Q: What does GGA-PBEsol give for Lu₂CN₂O₂ (#194)?
A: The CBM effective mass is 0.62 m₀.

Task: estimate the DFT-LDA result for SrPbSe2 (P4/mmm).
Answer: CBM effective mass 0.12 m₀

Q: What does MGGAC give for BeCdSn2Sb4 (I-42m)?
A: The CBM effective mass is 0.13 m₀.

Q: What does GGA-PBEsol give for GaAl₄As₃Sb₂ (#160)?
A: The CBM effective mass is 0.09 m₀.

Task: estimate the DFT-LDA result for GeSi4C5 (R3m).
Answer: CBM effective mass 0.29 m₀

Q: What does GGA-PBEsol give for Mg5S4Te (I-4m2)?
A: The CBM effective mass is 0.25 m₀.

Task: estimate the DFT-LDA result for InAlBP₃ (#156) (remark: doubtful: the gap is so narrow that the bands may be inverted).
Answer: CBM effective mass 0.24 m₀

Task: estimate the GGA-PBEsol result for Ag₂CdSiS₃Te (#8).
Answer: CBM effective mass 0.15 m₀

Task: estimate the HISS result for Sr₆Cu₂AuBi₃ (#71) (remark: doubtful).
Answer: CBM effective mass 0.20 m₀

Task: estimate the HSE result for In2Ga2AlN5 (R3m).
Answer: CBM effective mass 0.16 m₀

Q: What does r2SCAN+D4 give for In2Ga2AlP5 (Imm2) (remark: doubtful)?
A: The CBM effective mass is 0.39 m₀.

Task: estimate the rVV10 result for RuNO₂F₆ (#65) (remark: doubtful).
Answer: CBM effective mass 5.65 m₀

Task: estimate the r2SCAN+SOC result for Ti2Ge5C7 (R3m).
Answer: CBM effective mass 0.55 m₀

Task: estimate the TASK result for Al₃P₂As (#156).
Answer: CBM effective mass 0.31 m₀

Q: What does DFT-LDA give for BaScAgS₂Te (#63)?
A: The CBM effective mass is 0.88 m₀.

Task: estimate the GGA-PBEsol result for MgIn₂SeS₂Te (#1).
Answer: CBM effective mass 0.17 m₀

Task: estimate the GGA-PBEsol result for Ra₄S₃O (#12) (remark: doubtful).
Answer: CBM effective mass 0.56 m₀

Task: estimate the r²SCAN result for In2AlAs2Sb (Cm).
Answer: CBM effective mass 0.05 m₀

Task: estimate the PBEsol+D3 result for BaSrSeTe (#160).
Answer: CBM effective mass 0.35 m₀

Q: What does BEEF-vdW give for In₄SOTe₄ (#44)?
A: The CBM effective mass is 0.18 m₀.

Q: What does GGA-PBEsol give for La₂SeS₃ (#44)?
A: The CBM effective mass is 0.44 m₀.

Q: What does GGA-PBEsol give for Ba3SrSbBr5 (Imm2)?
A: The CBM effective mass is 0.43 m₀.

Q: What does optB88-vdW give for CuZn₂AlS₄ (#121)?
A: The CBM effective mass is 0.18 m₀.

Q: What does SG4 give for ScIn₂AlO₆ (#12)?
A: The CBM effective mass is 0.30 m₀.

Task: estimate the rMS-RPBEl result for Ag₂GeSiS₄ (#42).
Answer: CBM effective mass 0.43 m₀

Task: estimate the r²SCAN result for Mg3ZnSe2Te2 (C2).
Answer: CBM effective mass 0.19 m₀

Task: estimate the r²SCAN result for AlSc₂In₃N₆ (#156) (remark: doubtful).
Answer: CBM effective mass 0.22 m₀

Q: What does GAM give for YGa₂AlN₄ (#82)?
A: The CBM effective mass is 0.26 m₀.

Task: estimate the EV93 result for Na₂MgC₂O₆ (#166).
Answer: CBM effective mass 0.92 m₀

Q: What does HSE give for KHI₂ (#166)?
A: The CBM effective mass is 0.42 m₀.

Task: estimate the PBEsol+U result for BeCd₄S₅ (#119).
Answer: CBM effective mass 0.16 m₀

Q: What does TM give for PNSe (#145)?
A: The CBM effective mass is 0.81 m₀.